Within r²SCAN+rVV10, Ruddlesden–Popper Cs2SnI2Cl2 is found to have a magnitude of CQ(Cl) of 19.8 MHz and a Cl NQR frequency ν_NQR (highest line) of 9.96 MHz.